Calculated properties

[rev-vdW-DF2] Rh(acac)(cod) adsorbed on Rh(211) precovered with 5.6 Al per nm², 1.78 nm² cell, acac: acetylacetonate, cod: 1,5-cyclooctadiene (remark: this method missed its lab check on clean surfaces; it may split as it lands): ΔE_ads (negative for stable adsorption) = -3.21 eV
[ωB97M-V//r2SCAN+rVV10] AlMe2(OiPr) adsorbed on fluorinated rutile TiO2(110), with 5.2 terminal F and 5.2 bridging F per nm², adsorbed as the whole molecule, 0.87 per square nanometre (remark: not checked against measurements; depends on the slab's thickness; counts from the monomer, though the vapour can be largely dimers; the surface is metastable, as it has a lower form; at best metastable, as a reacted form is lower in r2SCAN+rVV10; a bond of the surface opens): binding energy to the surface (negative if bound) = -1.67 eV
[r2SCAN+rVV10] NF3 on F-functionalized α-cristobalite SiO2(101) (4.9 F per nm²), adsorbed as the whole molecule, 0.61 per square nanometre (remark: not checked against measurements): binding energy to the surface (negative if bound) = -0.24 eV
[RPBE-D3//r2SCAN+rVV10] AlMe2(OiPr) adsorbed on Si(111), with one Cl on each top Si atom, adsorbed as the whole molecule, 0.87 per square nanometre (remark: not checked against measurements; counts from the monomer, though the vapour can be largely dimers; at best metastable, as a reacted form is lower in r2SCAN+rVV10): binding energy to the surface (negative if bound) = -0.43 eV
[r2SCAN+rVV10] CF2 on the (2×2) reconstruction of GaAs(100) with mixed As-S dimers on top, adsorbed as the whole molecule, 0.78 per square nanometre (remark: not checked against measurements; at best metastable, as a reacted form is lower in r2SCAN+rVV10; a bond of the surface opens): binding energy to the surface (negative if bound) = -1.68 eV
[optB88-vdW//rev-vdW-DF2] MoBr4 adsorbed on Mo(110) precovered with 14.3 Al per nm², 1.12 nm² cell (remark: the same calculation in rev-vdW-DF2 missed its lab check on clean surfaces; it may split as it lands): ΔE_ads (negative for stable adsorption) = -3.67 eV
[optB88-vdW//rev-vdW-DF2] H2O adsorbed on Ir(111) precovered with 1.9 (Cp) per nm², 1.61 nm² cell (remark: the same calculation in rev-vdW-DF2 missed its lab check on clean surfaces; the layer rearranges into a lower form than its reference): ΔE_ads (negative for stable adsorption) = -0.41 eV
[ωB97M-V//r2SCAN+rVV10] trifluoroacetylacetone (enol) adsorbed on bare monoclinic ZrO2(-111), adsorbed as the whole molecule, 0.75 per square nanometre (remark: not checked against measurements; at best metastable, as a reacted form is lower in r2SCAN+rVV10): binding energy to the surface (negative if bound) = -2.59 eV